{"compound": "tetragonal UAg₂Si₂", "space_group": "I4/mmm", "method": "HSE06", "remark": "doubtful", "wavenumber of the lowest-lying optical phonon at the Brillouin zone centre (negative if imaginary) [1/cm]": 95.41}
{"compound": "rhombohedral Hg₄ZnSe₅", "space_group": "R3̄m", "method": "SevenNet-l3i5 (machine-learned potential)", "wavenumber of the lowest-lying optical phonon at the Brillouin zone centre (negative if imaginary) [1/cm]": -69.53}
{"compound": "rhombohedral CoGeO₃ (cobalt metagermanate)", "space_group": "R32", "method": "rigid-ion Morse (force field)", "wavenumber of the lowest-lying optical phonon at the Brillouin zone centre (negative if imaginary) [1/cm]": 126.6}
{"compound": "Au2CdSiSe4", "space_group": "I-42m", "method": "PET-MAD-S 1.6 (machine-learned potential)", "wavenumber of the lowest-lying optical phonon at the Brillouin zone centre (negative if imaginary) [1/cm]": -39.06}
{"compound": "hexagonal BaRh₃Cd₂", "space_group": "P6/mmm", "method": "PET-OMAD-S (machine-learned potential)", "wavenumber of the lowest-lying optical phonon at the Brillouin zone centre (negative if imaginary) [1/cm]": -56.51}
{"compound": "monoclinic BaLaFeSnO₆", "space_group": "Pc", "method": "PET-OMat-S (machine-learned potential)", "remark": "not the ground state", "wavenumber of the lowest-lying optical phonon at the Brillouin zone centre (negative if imaginary) [1/cm]": 66.34}
{"compound": "BeZn6Te7", "space_group": "R3", "method": "PET-OMAD-S (machine-learned potential)", "wavenumber of the lowest-lying optical phonon at the Brillouin zone centre (negative if imaginary) [1/cm]": 56.23}
{"compound": "tetragonal CdSn₂Se₃", "space_group": "I4/mmm", "method": "MACE-MPA-0 (machine-learned potential)", "wavenumber of the lowest-lying optical phonon at the Brillouin zone centre (negative if imaginary) [1/cm]": 22.43}
{"compound": "C10H10Br4", "space_group": "P21/c", "system": "at 4 GPa", "method": "rVV10", "wavenumber of the lowest-lying optical phonon at the Brillouin zone centre (negative if imaginary) [1/cm]": 38.56}
{"compound": "trigonal Sb₂AlNAs₂", "space_group": "P3̄m1", "method": "PET-OMAD-S (machine-learned potential)", "wavenumber of the lowest-lying optical phonon at the Brillouin zone centre (negative if imaginary) [1/cm]": -180.2}
{"compound": "orthorhombic TaAg₆Al₅", "space_group": "Cmmm", "method": "PBEsol", "wavenumber of the lowest-lying optical phonon at the Brillouin zone centre (negative if imaginary) [1/cm]": -45.72}
{"compound": "trigonal FeCo₉Pd₂", "space_group": "P3m1", "method": "PET-OMat-S (machine-learned potential)", "wavenumber of the lowest-lying optical phonon at the Brillouin zone centre (negative if imaginary) [1/cm]": 35.10}
{"compound": "tetragonal La₂MnCo₃P₄", "space_group": "P4̄m2", "method": "PBEsol", "wavenumber of the lowest-lying optical phonon at the Brillouin zone centre (negative if imaginary) [1/cm]": 108.9}
{"compound": "carbon dioxide phase III", "system": "+2.25% biaxial strain in the (010) plane", "method": "PET-MAD-S 1.6+D3(BJ) (machine-learned potential)", "wavenumber of the lowest-lying optical phonon at the Brillouin zone centre (negative if imaginary) [1/cm]": 49.18}
{"compound": "tetragonal In₂BiSe", "space_group": "P4/mmm", "method": "PBEsol", "wavenumber of the lowest-lying optical phonon at the Brillouin zone centre (negative if imaginary) [1/cm]": -28.91}
{"compound": "tetragonal SrAu₂GaAl", "space_group": "I4̄m2", "method": "MACE-MPA-0 (machine-learned potential)", "wavenumber of the lowest-lying optical phonon at the Brillouin zone centre (negative if imaginary) [1/cm]": 59.18}
{"compound": "BaCaP", "space_group": "P4/nmm", "method": "PBEsol+D3(BJ)", "wavenumber of the lowest-lying optical phonon at the Brillouin zone centre (negative if imaginary) [1/cm]": 64.34}
{"compound": "tetragonal Ca₃Ga", "space_group": "P4/mmm", "method": "LDA", "wavenumber of the lowest-lying optical phonon at the Brillouin zone centre (negative if imaginary) [1/cm]": 87.65}
{"compound": "TiSi", "space_group": "Cmmm", "system": "+0.5% uniaxial strain along [001]", "method": "SG4", "wavenumber of the lowest-lying optical phonon at the Brillouin zone centre (negative if imaginary) [1/cm]": 155.1}
{"compound": "rhombohedral HfPd₄In₃", "space_group": "R3̄m", "method": "PET-OMAD-S (machine-learned potential)", "wavenumber of the lowest-lying optical phonon at the Brillouin zone centre (negative if imaginary) [1/cm]": 56.31}
{"compound": "ScRuZn5", "space_group": "P4/mmm", "method": "HSE06", "wavenumber of the lowest-lying optical phonon at the Brillouin zone centre (negative if imaginary) [1/cm]": 49.43}
{"compound": "monoclinic Cu₄ZrSnO₆", "space_group": "Cm", "method": "MACE-MPA-0 (machine-learned potential)", "wavenumber of the lowest-lying optical phonon at the Brillouin zone centre (negative if imaginary) [1/cm]": 26.95}
{"compound": "TiZr15", "space_group": "Pm-3m", "method": "PBEsol", "wavenumber of the lowest-lying optical phonon at the Brillouin zone centre (negative if imaginary) [1/cm]": -80.48}
{"compound": "Ti4Ge3O", "space_group": "Cmmm", "method": "HSE06", "wavenumber of the lowest-lying optical phonon at the Brillouin zone centre (negative if imaginary) [1/cm]": -57.96}
{"compound": "SnPtS4", "space_group": "P-4m2", "method": "PET-OMat-S (machine-learned potential)", "wavenumber of the lowest-lying optical phonon at the Brillouin zone centre (negative if imaginary) [1/cm]": 49.89}
{"compound": "tetragonal Sc₂MoO₆", "space_group": "I4̄2m", "method": "PET-OMAD-S (machine-learned potential)", "wavenumber of the lowest-lying optical phonon at the Brillouin zone centre (negative if imaginary) [1/cm]": 97.69}
{"compound": "orthorhombic Ta₃W₃Ti₂", "space_group": "Immm", "method": "MACE-MPA-0 (machine-learned potential)", "wavenumber of the lowest-lying optical phonon at the Brillouin zone centre (negative if imaginary) [1/cm]": 72.23}
{"compound": "tetragonal Ga₅Sn₃", "space_group": "P4/mmm", "method": "HSE06", "remark": "doubtful: it relaxed to a cell whose proportions differ from the given one's by over 8%", "wavenumber of the lowest-lying optical phonon at the Brillouin zone centre (negative if imaginary) [1/cm]": 20.50}
{"compound": "CrPt4Ag3", "space_group": "I4/mmm", "method": "MACE-MPA-0 (machine-learned potential)", "wavenumber of the lowest-lying optical phonon at the Brillouin zone centre (negative if imaginary) [1/cm]": 63.90}
{"compound": "ZrGe4SiN8", "space_group": "I-4", "method": "PBEsol", "wavenumber of the lowest-lying optical phonon at the Brillouin zone centre (negative if imaginary) [1/cm]": 46.35, "average high-frequency dielectric constant": 6.130, "n∞ (orientational average)": 2.476}
{"compound": "monoclinic Cd₂Ga₃AlIn₂", "space_group": "C2/m", "method": "PBEsol", "wavenumber of the lowest-lying optical phonon at the Brillouin zone centre (negative if imaginary) [1/cm]": 21.68}
{"compound": "hexagonal Mg₂CdBN₃", "space_group": "P6₃/mmc", "method": "PET-OMAD-S (machine-learned potential)", "wavenumber of the lowest-lying optical phonon at the Brillouin zone centre (negative if imaginary) [1/cm]": 26.46}